First-principles data

Within r2SCAN meta-GGA, Fe$_4$Al$_3$ in R$\bar{3}$m is found to have a magnetization M of 1.35 μB per atom.
Within r2SCAN meta-GGA, KSnAs in P63mc is found to have a B$_0$ of 29 GPa.